Q: What does r2SCAN+rVV10 give for layered hexagonal GaN alloyed with Ca and Zr (8.33% and 8.33% of the cation sublattice, respectively), flat layers imposed (stress-free, one quasi-random Ga40Ca4Zr4N48 cell) (remark: the same calculation in HSE06 missed its lab check)?
A: The computed band gap (counting any defect levels) is 1.62 eV.

Q: What does r2SCAN+rVV10 give for an O atom (in C4O4W; bonded to C; one of 2 alike) of the adsorbed product of the step W(CO)5* → W(CO)4* + CO* (earlier: W(CO)6 dissociates at its bond to CO) on bare Ru(0001) (coverage 0.99 per nm²) (remark: the product may have lower forms)?
A: The bond length O-C is 1.14 Å and the height above the adsorbate-free surface's top heavy atom is 4.8 Å.

Q: What does r2SCAN+rVV10 give for H2O adsorbed on H-terminated Si(100)-(2×1) with one H per dimer atom (coverage 0.85 per nm², intact)?
A: The shortest nonbonded distance from adsorbate H to surface H is 2.06 Å and the largest change in O-H bond length on adsorption is 0.003 Å.

Task: estimate the hybrid DFT (HSE06) result for O on N's site next to a vacancy of N in Si2N2O (space group Cmc21) (charge -1, spin 1/2, about C1 symmetry).
Answer: net spin on all the N atoms 0.20 electrons, net spin on all the O atoms 0.11 electrons and net spin on all the Si atoms 0.69 electrons

Task: estimate the r2SCAN+rVV10 result for trisilylamine adsorbed on dried amorphous SiO2, with strained, exposed Si and 1.4 free OH per nm² (coverage 0.69 per nm², intact) (remark: one small patch, and a learned potential made the glass; the surface is metastable, as it has a lower form; at best metastable, as a reacted form is lower in r2SCAN+rVV10).
Answer: net Bader charge on the adsorbate 0.06 e and vacuum level shift on adsorption -0.69 eV

Q: What does r2SCAN+rVV10 give for a Zr atom (bonded to 4 Cl, and to Ni of the surface) of intact adsorbed ZrCl4 on clean (110)-oriented NiAl surface (coverage 1.08 per nm²)?
A: The bond length Zr-Cl is 2.49 Å, the bond length Zr-Ni (to the surface) is 2.38 Å and the height above the adsorbate-free surface's top heavy atom is 2.2 Å.

Task: estimate the r2SCAN+rVV10//rev-vdW-DF2 result for MoBr4(g) + 2 CH3OH(g) → Mo(s) + 2 HCHO(g) + 4 HBr(g) (remark: this method missed its lab check, putting depositions too far uphill).
Answer: electronic reaction energy 3.89 eV, reaction free energy with each gas at 1 bar (200 °C) 1.52 eV, reaction free energy with each gas at 1 bar (300 °C) 1.15 eV and reaction free energy with each gas at 1 bar (400 °C) 0.78 eV

Task: estimate the CCSD(T)//ωB97X-D3(BJ) result for gaseous AsN (name: arsenic mononitride).
Answer: adiabatic ionization energy 11.45 eV

Task: estimate the HSE06 on r2SCAN geometries result for the O atom (of those within 4 Å) whose 1s level changes most at interstitial H (charge -1) in reduced-density amorphous InGaZnO4 (ρ = 4.75 g cm⁻³) (remark: such values missed their lab check; a learned potential made the glass; some sites aren't minima in HSE06; some sites include a lasting rearrangement of the glass; most sites probably have a lower form).
Answer: size of the quadrupole coupling C_Q of ¹⁷O (mean over 32 sites) 4.31 MHz, size of the quadrupole coupling C_Q of ¹⁷O (lowest of 32 sites) 1.91 MHz, size of the quadrupole coupling C_Q of ¹⁷O (highest of 32 sites) 6.36 MHz, scatter (1σ) of the size of the quadrupole coupling C_Q of ¹⁷O (over 32 sites) 1.21 MHz, size of the quadrupole coupling C_Q of ¹⁷O (mean over the 3 sites where it's bonded to 2 Ga and 1 Zn) 5.60 MHz and size of the quadrupole coupling C_Q of ¹⁷O (mean over the 3 sites where it's bonded to 2 In and 1 Ga) 5.22 MHz

Task: estimate the ωB97M-V with measured sublimation enthalpies and rev-vdW-DF2's formation energy of the solid result for the reaction WCl5(gas) + 9/2 SiH3N(CH3)2(gas) ⟶ WSi2(solid) + 9/2 HN(CH3)2(gas) + 5/2 SiCl2(gas) + 9/2 H2(gas) (remark: this method missed its lab check).
Answer: reaction enthalpy at 298 K -0.35 eV

Q: What does HSE06 on r2SCAN+rVV10 geometries give for an unsupported (101) nanosheet comprising 8 cationic layers of orthorhombic Pca21-HfO2 (polar axis c, with 2 × (OH⁻ added on the positive face and H⁺ added on the negative face) per 36 Å² cell) (remark: not checked against measurements; sensitive to the arrangement of H; the k-mesh can miss a band edge)?
A: The ionisation energy (polarization's positive face) is 5.86 eV, the ionisation energy (polarization's negative face) is 5.86 eV, the electron affinity (polarization's positive face) is 1.25 eV, the electron affinity (polarization's negative face) is 1.25 eV and the computed band gap (counting any surface states) is 4.61 eV.

Task: estimate the DFT (r2SCAN) result for an In atom (bonded to 4 O; to 5 O without the defect; 3.46 Å from the defect) at interstitial H (charge -1; as a hydroxyl; nearest metals In at 2.7 Å, In at 2.7 Å, In at 3.0 Å, In at 3.3 Å and In at 3.5 Å) in amorphous oxide with a metal composition of In:Ga:Zn = 3:1:1 (remark: not checked against measurements; a learned potential made the glass; it may ionize in a larger cell; metals trap two of the electrons, and in HSE06 such forms are almost never as stable as charge +1; without the cell's charged background, about 0.2 eV higher per unit of positive charge; with the core hole its sign may differ).
Answer: initial-state In 1s binding-energy shift (relative to its element's mean in the defect-free film) 0.43 eV and initial-state In 1s binding-energy shift (relative to the same atom without the defect) 0.36 eV

Q: What does hybrid DFT (HSE06) give for an aluminum dopant on a silicon site (Al_Si) in β-trisilicon tetranitride (charge 0, spin 1/2, about Cs symmetry, nucleus: Si with 4 N at 1.73 to 1.74 Å, 3.36 Å from the atom with the most spin, mean of 4 alike) (remark: the isotropic part lacks core polarization)?
A: The isotropic ²⁹Si hyperfine coupling a is 4.87 MHz and the axial ²⁹Si hyperfine coupling b (A∥ = a + 2b) is -0.48 MHz.

Q: What does DFT (r2SCAN) give for wurtzite AlN with B on 16.7% of the cation sites ((0001) film at -2% biaxial strain, one quasi-random Al40B8N48 cell) (remark: not checked against measurements; linear only in small strains)?
A: The longitudinal sound speed along c at open circuit is 10.49 km/s.

Task: estimate the rev-vdW-DF2 result for the HCOOH + F → HCOO + HF reaction with all species adsorbed on Ir(111).
Answer: O-H distance in the transition state (breaking bond) 1.32 Å, H-F distance in the transition state (forming bond) 1.06 Å, magnitude of the transition state's imaginary frequency (rigid slab) 124 cm-1, net Bader charge on the adsorbate in the transition state -0.57 e and zero-point correction to the forward barrier -0.05 eV

Task: estimate the optB88-vdW//rev-vdW-DF2 result for the reaction CH2N* → HCN* + H* on Al/Ir-terminated IrAl(110) (remark: the same calculation in rev-vdW-DF2 missed its lab check).
Answer: activation barrier from the adsorbed reactant 1.25 eV